DFT results

r2SCAN predicts that Ga7 Ni3 in Im-3m has a λ_ep of 0.31, a Σλ_ν/λ for the three lowest phonon branches (ν = 1–3) of 15 %, a superconducting transition temperature of 0.00 K, a superconducting Tc from anisotropic theory of 0.00 K, a renormalized Sommerfeld coefficient γ_0(1 + λ_ep) of 6.2 mJ/(K² mol of formula units) and a spin-summed density of states at the Fermi energy of 0.20 per eV per atom.

PBEsol with spin–orbit coupling gives zeta′-Au5Sn a λ_ep of 0.47, a Σλ_ν/λ for the three lowest phonon branches (ν = 1–3) of 37 %, a superconducting transition temperature of 0.36 K, a superconducting Tc from anisotropic theory of 0.38 K, a McMillan superconducting critical temperature of 0.42 K and an Allen–Dynes T_c of 0.43 K. Experimentally, it has a superconducting temperature of 1.1 K.

PBEsol with spin–orbit coupling gives Ca1 Pt1 Si1 in P213 a λ_ep of 0.22, a Σλ_ν/λ for the three lowest phonon branches (ν = 1–3) of 22 %, a superconducting transition temperature of 0.00 K, a superconducting Tc from anisotropic theory of 0.00 K, a renormalized Sommerfeld coefficient γ_0(1 + λ_ep) of 1.6 mJ/(K² mol of formula units) and a spin-summed density of states at the Fermi energy of 0.19 per eV per atom.

r2SCAN predicts that B1 Y1 in R-3m has a λ_ep of 0.65, a Σλ_ν/λ for the three lowest phonon branches (ν = 1–3) of 52 %, a superconducting transition temperature of 4.2 K, a superconducting Tc from anisotropic theory of 6.6 K, a McMillan superconducting critical temperature of 4.8 K and an Allen–Dynes T_c of 4.9 K.

r2SCAN gives Pt2 Sn3 in P63/mmc a λ_ep of 0.42, a Σλ_ν/λ for the three lowest phonon branches (ν = 1–3) of 34 %, a superconducting transition temperature of 0.21 K, a superconducting Tc from anisotropic theory of 0.23 K, a McMillan superconducting critical temperature of 0.25 K and an Allen–Dynes T_c of 0.25 K.

r2SCAN predicts that C3 Ga1 Nb4 in P63/mmc has a λ_ep of 0.41, a Σλ_ν/λ for the three lowest phonon branches (ν = 1–3) of 9 %, a superconducting transition temperature of 0.56 K, a superconducting Tc from anisotropic theory of 0.61 K, a McMillan superconducting critical temperature of 0.67 K and an Allen–Dynes T_c of 0.68 K.

PBEsol gives Co1 Fe12 Ge3 in Pm-3m an electron-phonon mass enhancement parameter λ of minority-spin carriers of 1.03 and a transport e-ph coupling strength of minority-spin electrons of 1.08.

r2SCAN predicts that Ca1 Si3 in I4/mmm has a λ_ep of 0.52, a Σλ_ν/λ for the three lowest phonon branches (ν = 1–3) of 9 %, a superconducting transition temperature of 2.1 K, a superconducting Tc from anisotropic theory of 2.1 K, a McMillan superconducting critical temperature of 2.3 K and an Allen–Dynes T_c of 2.3 K.

PBEsol with spin–orbit coupling gives C11b Hf2Cu a λ_ep of 0.29, a Σλ_ν/λ for the three lowest phonon branches (ν = 1–3) of 55 %, a superconducting transition temperature of 0.00 K, a superconducting Tc from anisotropic theory of 0.00 K, a renormalized Sommerfeld coefficient γ_0(1 + λ_ep) of 4.2 mJ/(K² mol of formula units) and a spin-summed density of states at the Fermi energy of 0.46 per eV per atom.

r2SCAN gives Cu1 La1 Sn1 in P63/mmc a λ_ep of 0.11, a Σλ_ν/λ for the three lowest phonon branches (ν = 1–3) of 18 %, a superconducting transition temperature of 0.00 K, a superconducting Tc from anisotropic theory of 0.00 K, a renormalized Sommerfeld coefficient γ_0(1 + λ_ep) of 1.2 mJ/(K² mol of formula units) and a spin-summed density of states at the Fermi energy of 0.16 per eV per atom.

PBEsol with spin–orbit coupling predicts that Pb3 Sr2 in P4/mbm has a λ_ep of 0.64, a Σλ_ν/λ for the three lowest phonon branches (ν = 1–3) of 33 %, a superconducting transition temperature of 1.1 K, a superconducting Tc from anisotropic theory of 1.1 K, a McMillan superconducting critical temperature of 1.3 K and an Allen–Dynes T_c of 1.3 K.

r2SCAN predicts that Ba3 In8 Mg3 in Immm has a λ_ep of 0.33, a Σλ_ν/λ for the three lowest phonon branches (ν = 1–3) of 13 %, a superconducting transition temperature of 0.00 K, a superconducting Tc from anisotropic theory of 0.00 K, a renormalized Sommerfeld coefficient γ_0(1 + λ_ep) of 13 mJ/(K² mol of formula units) and a spin-summed density of states at the Fermi energy of 0.31 per eV per atom.

r2SCAN gives Ga1 La1 Pd1 in Pnma a λ_ep of 0.59, a Σλ_ν/λ for the three lowest phonon branches (ν = 1–3) of 38 %, a superconducting transition temperature of 1.2 K, a superconducting Tc from anisotropic theory of 1.2 K, a McMillan superconducting critical temperature of 1.4 K and an Allen–Dynes T_c of 1.4 K.

r2SCAN predicts that Ba1 Pt1 Si1 in P213 has a λ_ep of 0.17, a Σλ_ν/λ for the three lowest phonon branches (ν = 1–3) of 14 %, a superconducting transition temperature of 0.00 K, a superconducting Tc from anisotropic theory of 0.00 K, a renormalized Sommerfeld coefficient γ_0(1 + λ_ep) of 1.7 mJ/(K² mol of formula units) and a spin-summed density of states at the Fermi energy of 0.21 per eV per atom.

r2SCAN gives Ge4 Li4 Pr3 in Immm a λ_ep of 0.27, a Σλ_ν/λ for the three lowest phonon branches (ν = 1–3) of 11 %, a superconducting critical temperature T_c in the absence of 4f moments of 0.00 K, an anisotropic-gap critical temperature with the 4f electrons treated as non-magnetic of 0.00 K, a renormalized Sommerfeld coefficient γ_0(1 + λ_ep) of 7.7 mJ/(K² mol of formula units) and a spin-summed density of states at the Fermi energy of 0.23 per eV per atom.

PBEsol with spin–orbit coupling gives Hf1 O1 Ti2 in Cmmm a λ_ep of 0.24, a Σλ_ν/λ for the three lowest phonon branches (ν = 1–3) of 30 %, a superconducting transition temperature of 0.00 K, a superconducting Tc from anisotropic theory of 0.00 K, a renormalized Sommerfeld coefficient γ_0(1 + λ_ep) of 5.5 mJ/(K² mol of formula units) and a spin-summed density of states at the Fermi energy of 0.47 per eV per atom.

r2SCAN predicts that C3 Hf1 Ta2 in Immm has a λ_ep of 0.66, a Σλ_ν/λ for the three lowest phonon branches (ν = 1–3) of 38 %, a superconducting transition temperature of 5.2 K, a superconducting Tc from anisotropic theory of 5.3 K, a McMillan superconducting critical temperature of 6.3 K and an Allen–Dynes T_c of 6.5 K.

PBEsol with spin–orbit coupling predicts that Ir1 Sn2 in Fm-3m has a λ_ep of 0.47, a Σλ_ν/λ for the three lowest phonon branches (ν = 1–3) of 52 %, a superconducting transition temperature of 0.59 K, a superconducting Tc from anisotropic theory of 0.61 K, a McMillan superconducting critical temperature of 0.69 K and an Allen–Dynes T_c of 0.70 K. As measured, it has a superconducting temperature of 0.78 K.

PBEsol predicts that Ca1 Co1 Ge2 Mn1 in I-4m2 has an electron-phonon mass enhancement parameter λ of minority-spin carriers of 0.15 and a transport e-ph coupling strength of minority-spin electrons of 0.15.

r2SCAN gives MAX-phase Ti2GeC a λ_ep of 0.36, a Σλ_ν/λ for the three lowest phonon branches (ν = 1–3) of 29 %, a superconducting transition temperature of 0.18 K, a superconducting Tc from anisotropic theory of 0.48 K, a McMillan superconducting critical temperature of 0.22 K and an Allen–Dynes T_c of 0.22 K. When it is measured, the superconducting temperature is 9.8 K (electrical resistance).

r2SCAN predicts that Bi2 Ga1 Zr6 in P-62m has a λ_ep of 0.20, a Σλ_ν/λ for the three lowest phonon branches (ν = 1–3) of 16 %, a superconducting transition temperature of 0.00 K, a superconducting Tc from anisotropic theory of 0.00 K, a renormalized Sommerfeld coefficient γ_0(1 + λ_ep) of 9.4 mJ/(K² mol of formula units) and a spin-summed density of states at the Fermi energy of 0.37 per eV per atom.

r2SCAN gives In3 Pt2 in P-3m1 a λ_ep of 0.22, a Σλ_ν/λ for the three lowest phonon branches (ν = 1–3) of 38 %, a superconducting transition temperature of 0.00 K, a superconducting Tc from anisotropic theory of 0.00 K, a renormalized Sommerfeld coefficient γ_0(1 + λ_ep) of 2.9 mJ/(K² mol of formula units) and a spin-summed density of states at the Fermi energy of 0.20 per eV per atom.

r2SCAN gives Al2 Er3 Ni6 in Im-3m a λ_ep of 0.32, a Σλ_ν/λ for the three lowest phonon branches (ν = 1–3) of 6 %, a superconducting critical temperature T_c in the absence of 4f moments of 0.00 K, an anisotropic-gap critical temperature with the 4f electrons treated as non-magnetic of 0.00 K, a renormalized Sommerfeld coefficient γ_0(1 + λ_ep) of 18 mJ/(K² mol of formula units) and a spin-summed density of states at the Fermi energy of 0.52 per eV per atom.

r2SCAN predicts that CaMgGa in P-62m has a λ_ep of 0.36, a Σλ_ν/λ for the three lowest phonon branches (ν = 1–3) of 27 %, a superconducting transition temperature of 0.11 K, a superconducting Tc from anisotropic theory of 0.12 K, a McMillan superconducting critical temperature of 0.13 K and an Allen–Dynes T_c of 0.13 K.